DFT results

compound, symmetry, method, result
La2Ag2Ti3O10, I4/mmm, "r²SCAN, of the electrons alone", refractive index 2.362; birefringence 0.010
Y3Co3Si7, No. 38, DFT-r2SCAN, magnetic moment 0.00 μB/atom